When C₁₉H₁₃BrOS (P1̄) is calculated with r2SCAN+rVV10, the conduction-band effective mass is 4.90 m_e.

We ran r2SCAN on AuPd₂V (Pmmm) and found that its logarithmic volume derivative of the magnetic moment is 1.21 and its bulk modulus is 169 GPa.

When SiC₃H₉Cl (P2₁/m) is calculated with r2SCAN+rVV10, the 3p orbital population per Si atom (occupied states) is 1.9, the 2p orbital population per C atom (occupied states) is 3.7, the band center ε_2p − E_VBM of occupied C states is -2.63 eV, the 1s orbital population per H atom (occupied states) is 0.8, the band center ε_1s − E_VBM of occupied H states is -4.98 eV and the 3p orbital population per Cl atom (occupied states) is 5.5.

We ran r2SCAN+rVV10 on CsFeSe₃Ti (P2₁/m) and found that its spin polarisation of the current is -100 %.

When GaO₄Ta (Pna2₁) is calculated with r2SCAN shifted to the HSE06 gap, the zero-frequency electronic refractive index is 2.10, the optical permittivity ε_opt is 4.42, the index of refraction at 589 nm is 2.15, the long-wavelength birefringence is 0.053, the birefringence at a wavelength of 589 nm is 0.058 and the Abbe no. is 35.

When AsBi₃La₈Te₄ (R3̄m) is calculated with r2SCAN+rVV10, the Fermi-level DOS projected onto La 5d orbitals (per eV per La atom) is 0.68, the Fermi-level DOS projected onto La 4f orbitals (per eV per La atom) is 0.13, the Fermi-level DOS projected onto Bi 6s orbitals (per eV per Bi atom) is 0.002, the Fermi-level DOS projected onto Bi 6p orbitals (per eV per Bi atom) is 0.095, the Fermi-level DOS projected onto As 4s orbitals (per eV per As atom) is 0.003 and the Fermi-level DOS projected onto As 4p orbitals (per eV per As atom) is 0.055.

When Sb₂SiTi₆ (P6̄2m) is calculated with r2SCAN, the second-order elastic constant C11 is 220 GPa, the second-order elastic constant C12 is 104 GPa, the second-order elastic constant C13 is 77.9 GPa, the second-order elastic constant C33 is 193 GPa and the second-order elastic constant C44 is 72.9 GPa.

We ran r2SCAN on LaGeBO5 (P31) and found that its first-neighbor distance r(B–O) is 1.45 angstrom, its first-neighbor distance r(Ge–O) is 1.72 angstrom and its first-neighbor distance r(La–O) is 2.41 angstrom.

When MnAu2Cl8 (C2/c) is calculated with r2SCAN+U+rVV10, the average Bader volume of Mn is 11.3 Å³, the average Bader volume of Au is 19.4 Å³ and the average Bader volume of Cl is 28.3 Å³.

We ran r2SCAN on MgNbRhZn (F4̄3m) and found that its Bader partial charge averaged over Mg sites is 1.59 e, its Bader partial charge averaged over Nb sites is 0.92 e, its Bader partial charge averaged over Rh sites is -1.90 e and its Bader partial charge averaged over Zn sites is -0.60 e.

When AgCl₆PuSr (P3̄1c) is calculated with r2SCAN+U, the EFG tensor eigenvalue Vzz for Cl is -5.46 ×10²¹ V/m², the ηQ(Cl) is 0.90, the Cl NQCC (absolute value) is 10.8 MHz and the highest Cl NQR frequency is 6.07 MHz.

We ran r2SCAN on InRhZr₆ (R3̄) and found that its 4d orbital population per Zr atom (occupied states) is 3.1, its band center ε_4d − EF of occupied Zr states is -1.56 eV, its 4d orbital population per Rh atom (occupied states) is 8.2, its band center ε_4d − EF of occupied Rh states is -3.03 eV, its 5s orbital population per In atom (occupied states) is 1.1 and its band center ε_5s − EF of occupied In states is -6.25 eV.